r2SCAN predicts that a (110)-oriented tetragonal Ti-W-Ru compound Ti4WRu3 surface (No. 123) (10.8 Å film) has an electronic density of states near the Fermi level (within about 0.2 eV) of 0.843 states/eV per atom.